Calculated properties

Compound	Space group	Case	Theory	Remark	Result
Mo3CrN4	P-3m1	-0.8% uniaxial strain along [1-100]	r2SCAN	-	electronic density of states near the Fermi level (within about 0.2 eV) 0.564 states/eV per atom; strain-induced change in total energy 0.952 meV atom⁻¹; σ_uniaxial (tensile > 0) -4.099 GPa
cubic Ta	Im-3m	+1% (001) biaxial strain	PBEsol	-	electronic density of states near the Fermi level (within about 0.2 eV) 1.322 states/eV per atom; mean Fermi velocity ⟨v_F⟩ 6.040 10⁵ m/s; strain-induced change in total energy 2.303 meV atom⁻¹; half-trace of the in-plane stress tensor (compression negative) 2.290 GPa
trigonal MoNbN2	P-3m1	+1% (0001) biaxial strain	r2SCAN	-	electronic density of states near the Fermi level (within about 0.2 eV) 0.399 states/eV per atom; mean Fermi velocity ⟨v_F⟩ 5.875 10⁵ m/s; strain-induced change in total energy 4.127 meV atom⁻¹; half-trace of the in-plane stress tensor (compression negative) 6.438 GPa
tetragonal WHfO4	P4/mmm	-	PBE	-	electronic density of states near the Fermi level (within about 0.2 eV) 0.755 states/eV per atom
orthorhombic Pb7La3	Cmmm	-	PBE	-	electronic density of states near the Fermi level (within about 0.2 eV) 0.548 states/eV per atom
rhombohedral SnSiGe2	R3m	-	vdW-DF2	doubtful	electronic density of states near the Fermi level (within about 0.2 eV) 0.098 states/eV per atom
MgCd2CuO4	R3m	-	PBEsol	-	electronic density of states near the Fermi level (within about 0.2 eV) 0.439 states/eV per atom; spin polarization near E_F -45.84 %; largest local magnetic moment (spin contribution) 0.302 μ_B
rhombohedral ZrHf4C4O	R3m	uniaxial [1-100] strain of +1.6%, laterally clamped	PBE	-	electronic density of states near the Fermi level (within about 0.2 eV) 0.284 states/eV per atom; strain-induced change in total energy 4.320 meV atom⁻¹; σ_uniaxial (tensile > 0) 6.856 GPa
orthorhombic InTlAsBr	Fmmm	at the lattice parameters of TlInAsI	LDA	doubtful	electronic density of states near the Fermi level (within about 0.2 eV) 0.205 states/eV per atom
hexagonal ReMoS2Se2	P-6m2	-	optB88-vdW	-	electronic density of states near the Fermi level (within about 0.2 eV) 0.484 states/eV per atom
B2 RuHf	-	-	SCAN	-	electronic density of states near the Fermi level (within about 0.2 eV) 0.177 states/eV per atom; mean Fermi velocity ⟨v_F⟩ 7.150 10⁵ m/s
hexagonal MnSTe	P-6m2	at the lattice parameters of ReSTe	PBEsol	-	electronic density of states near the Fermi level (within about 0.2 eV) 0.729 states/eV per atom; spin polarization near E_F 17.29 %; largest local magnetic moment (spin contribution) 2.118 μ_B